crystal	symmetry	system	method	remark	result
Mo<sub>2</sub>C (dimolybdenum carbide)	Pbcn, No. 60	V_Mo–S complex	RPBE on rescaled r2SCAN geometries	not checked against measurements; the lowest interstitial has a host atom off its site, which may take a high barrier to reach; in the undisturbed crystal it would dissolve less, bind to vacancies more strongly and perhaps move faster	log10 of the vacancy concentration per host atom required to trap 50% of the S at 100 °C -38.0; log10 of the vacancy concentration per host atom required to trap 50% of the S at 400 °C -21.2; log10 of the vacancy concentration per host atom required to trap 50% of the S at 800 °C -13.4
4H-silicon carbide	P6<sub>3</sub>mc, No. 186	Au<sub>C</sub>, 4H, C(h) site, q = +3	PBEsol (partly with r2SCAN force constants) + T-matrix	not checked against measurements; the defect's scattering is probably a little low; a charged defect's resonance can depend on the cell's size; from a small supercell, whose images affect the defect strongly	lowest resonance frequency in phonon scattering from the phase shifts, including broad resonances 2.1 THz
Co(acac)2 adsorbed on Si-terminated CoSi2(111) precovered with 8.1 H per nm²	-	1.49 nm² cell, acac: acetylacetonate	rev-vdW-DF2	the layer has a lower arrangement that the search missed	shortest Co–Si bond length between adsorbate and surface 2.31 Å; shortest cobalt-cobalt bond from adsorbate to surface 2.60 Å; shortest C–Co bond length between adsorbate and surface 2.11 Å; shortest O–Si bond length between adsorbate and surface 1.73 Å; shortest C–Si bond length between adsorbate and surface 1.99 Å; maximum C-C bond length within the adsorbate 1.52 Å
(101)-oriented alpha-cristobalite SiO<sub>2</sub> with a silanol number of 4.9 OH/nm2 (all single silanols)	-	reaction O-W(NtBu)2(NMe2)* + H2O + H2O → O-W(NtBu)2(OH)* + HNMe2 + H2O (co-reactant's ligand exchange; following O-H* + W(NtBu)2(NMe2)2 → O-W(NtBu)2(NMe2)* + HNMe2; the grafted W is bonded to one O of the surface), lateral cell size 1.63 nm²	RPBE//r2SCAN+rVV10	r2SCAN+rVV10 missed its lab check on barriers	E<sub>act</sub> (adsorbed reactants → TS) 0.89 eV; ΔE‡ relative to separated reactants 0.86 eV; reverse energy barrier from the product state before desorption 1.08 eV; overall activation energy (maximum energy increase from any state to any later state, including desorption) 0.89 eV
interstitial proton attached to O at the 180° domain wall lying in the (110) plane of the polar o-phase (Pca2₁) of Hf<sub>0.5</sub>Zr<sub>0.5</sub>O<sub>2</sub>	-	tetragonal-reversing, in-register wall, planar cation ordering alternating along c, q=+1, defect at (0.25, 0.75, 0.25) in non-polar parent coordinates, O(3-fold) site, wall area per defect 74 Å², cross-plane O path for wall motion	r2SCAN on r2SCAN+rVV10 geometries	not checked against measurements; depends on the cell's width	energy barrier for moving the defect-free domain wall over the same wall area 0.262 eV
α-alumina	R-3c, No. 167	Ni<sub>Al</sub>, charge -1, spin 1, about C3 symmetry, nucleus: O with 4 Al at 1.83 to 2.01 Å, 4.2 Å from the atom with the most spin, mean of 3 alike	DD-PBE0 on HSE06 geometries	-	isotropic part of the ¹⁷O hyperfine tensor -0.88 MHz; ¹⁷O dipolar hyperfine coupling T (A∥ = a<sub>iso</sub> + 2T) -0.24 MHz; nuclear quadrupole coupling constant of ¹⁷O 2.30 MHz; net unpaired spin inside the atomic Voronoi polyhedron 0.002 electrons
gaseous SiH4	-	name: silane	binary-encounter-Bethe (BEB) theory on G0W0 levels//ωB97X-D3(BJ)	not checked against measurements	electron-impact total ionization cross section (TICS) at 200 eV 3.41 Å²; electron-impact total ionization cross section (TICS) at 500 eV 1.88 Å²; electron-impact total ionization cross section (TICS) at 1000 eV 1.11 Å²
clean Ta(110)	-	A = 0.92 nm² per surface cell	r2SCAN+rVV10	-	vacuum level relative to the Fermi level 4.94 eV
gas-phase reaction Al(CH3CH(CH3)O)(CH3)2 + Si(NH2)(OSiH3)3 → Al(CH3CH(CH3)O)(CH3)(NH2) + Si(CH3)(OSiH3)3	-	second reactant: a molecular model of an amino group on oxide; surface modeled: silicon oxynitride	ωB97X-D3(BJ)	-	internuclear separation of the reacting Al–C bond in the first reactant 1.95 Å; Mayer bond order of the first reactant's reacting aluminum–carbon bond 1.08; Hirshfeld charge of Al in the first reactant 0.61 e; length of the silicon–nitrogen bond that reacts in the second reactant 1.70 Å; Mayer's bond order for the reacting silicon-nitrogen bond in the second-listed reactant 1.31; q<sub>Hirshfeld</sub>(Si) at the reaction site in reactant 2 0.58 e
amorphous 3:1:2 indium-gallium-zinc oxide	-	O atom (of those within 4 Å) whose 1s level changes most at an O vacancy holding one H (charge +1)	r2SCAN	such values missed their lab check; a learned potential made the glass; some sites aren't minima in HSE06; some sites include a lasting rearrangement of the glass	mean absolute nuclear quadrupole coupling constant C_Q of oxygen-17 across 21 sites 3.94 MHz; smallest absolute ¹⁷O NQCC (C_Q) of 21 oxygen sites 1.23 MHz; maximum absolute nuclear quadrupole coupling constant C_Q of oxygen-17 among 21 sites 5.61 MHz; site-to-site variation in the absolute ¹⁷O quadrupole coupling constant C_Q (1σ, 21 sites) 1.11 MHz
the reaction Ir(hfac)(CO)2* → Ir(CO)2* + hfac* on Ir(111) precovered with 7.4 Si per nm²	-	1.61 nm² cell, hfac: hexafluoroacetylacetonate	rev-vdW-DF2	this method missed its lab check on clean surfaces' barriers; the surface itself rearranges; only an estimate, as no saddle converged	forward activation barrier from the adsorbed reactant 1.39 eV
HfZrO4	Pc	N on O's site next to Y on Zr's site, polar orthorhombic phase, Hf and Zr in alternate (001) planes, charge 0, on the O site with 2 Hf at 2.04 to 2.13 Å and 1 Zr at 2.17 Å	r2SCAN	-	QTAIM charge of a single O atom 4.2 Å away from the defect centre -1.34 e
monoclinic zirconia	P2<sub>1</sub>/c, No. 14	(Ga<sub>Zr</sub>–v<sub>O</sub>) defect complex, charge +2, spin 1/2, on the O site with 3 Zr at a mean 2.09 Å, about C1 symmetry, nucleus: Ga with 5 O at 1.92 to 2.03 Å, part of the defect, 1.97 Å from the atom with the most spin	r2SCAN on HSE06 geometries	the isotropic part lacks core polarization; in a test radical the isotropic part was over 25% off the all-electron value	A<sub>iso</sub>(⁶⁹Ga) -80.2 MHz; anisotropic part (A∥ − a<sub>iso</sub>)/2 of the ⁶⁹Ga hyperfine interaction 0.83 MHz
the gas-phase dissociative electron attachment e⁻ + Y(iPr)Cl2 → Y(iPr)Cl⁻ (rearranged) + Cl	-	-	CCSD(T)//ωB97X-D3(BJ)	not checked against measurements	thermodynamic threshold energy at 0 K 4.18 eV
B3 aluminum phosphide	-	Sb<sub>P</sub>, neutral charge state	HSE06 (partly with r2SCAN force constants) + T-matrix	not checked against measurements	lowest resonance frequency in phonon scattering from the phase shifts, including broad resonances 2.6 THz
amorphous 2:3:1 indium-gallium-zinc oxide	-	Zn atom (bonded to 4 O; 3.67 Å from the defect) at an O vacancy holding two H (charge 0; as two H on metals; the missing O was bonded to 1 In and 2 Ga; nearest metals In at 1.9 Å, Ga at 2.0 Å, Ga at 2.5 Å, Ga at 3.2 Å and Ga at 3.6 Å)	HSE06 on r2SCAN geometries	such values missed their lab check; a learned potential made the glass; includes a lasting rearrangement of the glass	C_Q (e²qQ/h) of ⁶⁷Zn 20.4 MHz